Calculated properties

| crystal | functional | remark | result |
|---|---|---|---|
| zinc-blende ZnTe(100)/tetragonal MgSiAs2(101) | r2SCAN+rVV10 | - | W_sep 0.94 J/m2; d_min (film–substrate) 2.38 angstrom; interfacial dipole energy -0.14 eV |
| PbSn0.75Ti0.25O3/SrZr0.25Sn0.75O3 heterostructure, coherently strained to (001)-oriented PrScO3 | a dielectric-dependent hybrid with spin–orbit coupling | - | hole barrier from the first layer into the second layer 1.114 eV; theoretical energy gap of the first layer 3.453 eV; theoretical energy gap of the second layer 5.426 eV |
| A-type Nd2O3(0001) covered by tetragonal TaAs(103) | r2SCAN+rVV10 with HSE06 band edges | this method failed a lab check: a barrier's change between two metals on one substrate; 4f levels left out | barrier height ΦBn 1.83 eV; barrier height ΦBp 3.45 eV |
| Zr0.9Nb0.1O1.49N0.37/SiGe interface | r2SCAN with hybrid band edges | a learned potential made the glass; this method failed its lab check | electron barrier from the semiconductor into the insulator 0.76 eV; hole barrier from the semiconductor into the insulator 2.308 eV |